| compound | symmetry | system | method | remark | result |
|---|---|---|---|---|---|
| Sr₃Zr₂NbO₉ | No. 164 | +1.5% uniaxial deformation along [11-20] | DFT-PBEsol | doubtful | density of electronic states g(E) within roughly 0.4 eV on either side of the Fermi level 0.194 states/eV per atom |
| Ga₄P₂AsSb | No. 8 | - | PET-OMAD-S (machine-learned potential) | - | lowest q = 0 optical phonon frequency ν_opt (minus sign if imaginary) 52.99 cm⁻¹ |
| ThCu2 | P6/mmm | - | DFT-r2SCAN | - | theoretical band-gap energy 0.00 eV |
| Mn₅Co₃Pt₂ | No. 123 | - | DFT-PBE | - | cell volume per atom 13.0 Å^3/atom |